NbN/Al₀.₆₇Sc₀.₃₃N/NbN stack in short circuit ((0001)-oriented wurtzite film, Nb-terminated (111) electrodes), 8 cation layers thick, ordered alloy with minority cations in zigzag chains, rock-salt NbN strained to match the film, abrupt interfaces, single domain by r²SCAN+rVV10 (remark: this method missed its lab check; the electrode is strained by up to 5.0%; includes any change in the interface's bonding) => ferroelectric modulation of the electron barrier height (polarisation away from minus towards the electrode) 0.62 eV, change in electron barrier height on polarisation reversal (away from the electrode minus towards it, rescaled to a thick film) 0.65 eV, eff. screening length 0.027 angstrom